originally adsorbate-free amorphous HfO$_2$ following an uptake of 5.0 HBr per nm², lateral cell area of 1.20 nm²; HSE06//r²SCAN+rVV10 (remark: a rebuilt layer, which a real surface needn't reach; one patch of a glass that a learned potential made); valence-band maximum (VBM) of the upper half-slab on the absolute vacuum scale -7.69 eV; LUMO level of the upper half of the slab relative to vacuum -3.02 eV
AlN(10-10), with one F on each top Al and one H on each top N, after adsorbing 4.3 HF per nm², lateral cell area of 0.93 nm²; r²SCAN+rVV10 (remark: a rebuilt layer, which a real surface needn't reach); valence-band maximum (VBM) of the upper half-slab on the absolute vacuum scale -6.91 eV; LUMO level of the upper half of the slab relative to vacuum -2.50 eV
β-Si$_3$N$_4$ (10$\bar{1}$0) facet taken from the bare state to a loading of 4.5 adsorbed HF per nm², lateral cell area of 1.32 nm²; r²SCAN+rVV10 (remark: a rebuilt layer, which a real surface needn't reach); valence-band maximum (VBM) of the upper half-slab on the absolute vacuum scale -6.34 eV; LUMO level of the upper half of the slab relative to vacuum -1.63 eV
a rearranged form of amorphous InGaZnO4 with OH, after adsorbing 0.9 HF per nm², 1.16 nm² cell; r²SCAN+rVV10 (remark: one patch of a glass that a learned potential made); valence-band maximum (VBM) of the upper half-slab on the absolute vacuum scale -6.52 eV; LUMO level of the upper half of the slab relative to vacuum -4.33 eV
hydroxylated (111) surface of bixbyite Y$_2$O$_3$ with 3.1 bridging OH groups per nm², following adsorption of 4.1 HF per nm², lateral cell area of 1.94 nm²; HSE06//r²SCAN+rVV10; valence-band maximum (VBM) of the upper half-slab on the absolute vacuum scale -6.24 eV; LUMO level of the upper half of the slab relative to vacuum -1.13 eV
surface formed by adsorbing HCl on bare GaN(10$\bar{1}$0) at an areal density of 2.0 nm⁻², lateral cell area of 0.99 nm²; HSE06//r²SCAN+rVV10; valence-band maximum (VBM) of the upper half-slab on the absolute vacuum scale -7.22 eV; LUMO level of the upper half of the slab relative to vacuum -4.23 eV
hydroxylated bixbyite In$_2$O$_3$ (111) slab, 3.4 bridging OH per nm², 1.1 OH per nm² replaced by Cl, lateral cell area of 1.78 nm²; r²SCAN+rVV10; valence-band maximum (VBM) of the upper half-slab on the absolute vacuum scale -6.47 eV; LUMO level of the upper half of the slab relative to vacuum -4.66 eV
hydroxylated α-Al$_2$O$_3$(0001) at 15.3 bridging OH per 100 Å², after replacing 5.1 OH per 100 Å² by F, lateral cell area of 1.37 nm²; r²SCAN+rVV10; valence-band maximum (VBM) of the upper half-slab on the absolute vacuum scale -6.87 eV; LUMO level of the upper half of the slab relative to vacuum -0.51 eV